| compound | space group | case | functional | result |
|---|---|---|---|---|
| Pt2PdFe | P4/mmm, No. 123 | +1.5% uniaxial strain parallel to [110] | DFT-PBEsol | density of states within about 0.2 eV of the Fermi level 1.069 states/eV per atom; mean Fermi velocity 2.836 10⁵ m/s; largest spin moment on one atom 3.256 μB; energy relative to the unstrained cell 2.682 meV/atom; uniaxial stress, positive in tension 3.693 GPa |
| Y2AsTe | R3m, No. 160 | - | DFT-PBEsol | density of states within about 0.2 eV of the Fermi level 0.510 states/eV per atom; mean Fermi velocity 3.853 10⁵ m/s; shear modulus (Hill average) 45.96 GPa; Young's modulus (Hill average) 114.2 GPa; elastic constant C11 122.0 GPa; elastic constant C12 43.37 GPa |
| Hf2VSSe5 | P3m1 | on the lattice of Hf2SnSSe5 | r2SCAN+rVV10 | density of states within about 0.2 eV of the Fermi level 0.286 states/eV per atom; spin polarisation near the Fermi level 80.94 %; largest spin moment on one atom 1.581 μB |
| MnP-type WP | Pnma | - | DFT-HSE06 | density of states within about 0.2 eV of the Fermi level 0.286 states/eV per atom |
| AlIrMo6 | P4/mmm, No. 123 | - | DFT-r2SCAN | density of states within about 0.2 eV of the Fermi level 0.778 states/eV per atom |
| Ir3Cu | Cmmm, No. 65 | -1.2% uniaxial strain parallel to [100] | DFT-r2SCAN | density of states within about 0.2 eV of the Fermi level 1.423 states/eV per atom; mean Fermi velocity 3.458 10⁵ m/s; energy relative to the unstrained cell 2.196 meV/atom; uniaxial stress, positive in tension -4.405 GPa |
| Heusler InCu2Y | Fm-3m, No. 225 | - | DFT-HSE06 | density of states within about 0.2 eV of the Fermi level 0.271 states/eV per atom; mean Fermi velocity 8.154 10⁵ m/s |
| NbSiP | P4/nmm, No. 129 | [001]–[110] shear strain: +4.5% | AM05 | density of states within about 0.2 eV of the Fermi level 0.177 states/eV per atom; energy relative to the unstrained cell 4.635 meV/atom; shear stress 3.073 GPa |
| NiAuSn2 | P-3m1 | - | r2SCAN+rVV10 | density of states within about 0.2 eV of the Fermi level 0.417 states/eV per atom; mean Fermi velocity 7.858 10⁵ m/s |
| NiRhMo2 | P4/mmm, No. 123 | - | r2SCAN+rVV10 | density of states within about 0.2 eV of the Fermi level 0.801 states/eV per atom; mean Fermi velocity 3.560 10⁵ m/s; Drude plasma energy (mean over directions) 5.979 eV; Drude plasma energy (in the basal plane) 6.356 eV; Drude plasma energy (along c) 5.143 eV; resistivity times mean free path, ρλ (mean over directions) 8.764 10⁻¹⁶ Ω m² |
| PtAu5 | C2/m | at 12 GPa | rev-vdW-DF2 | density of states within about 0.2 eV of the Fermi level 0.345 states/eV per atom |
| SrCaAu2Al2 | P-3m1 | - | DFT-r2SCAN | density of states within about 0.2 eV of the Fermi level 0.557 states/eV per atom; Drude plasma energy (mean over directions) 4.934 eV; Drude plasma energy (in the basal plane) 5.614 eV; Drude plasma energy (along c) 3.160 eV; resistivity times mean free path, ρλ (mean over directions) 14.30 10⁻¹⁶ Ω m²; resistivity times mean free path, ρλ (in the basal plane) 11.41 10⁻¹⁶ Ω m² |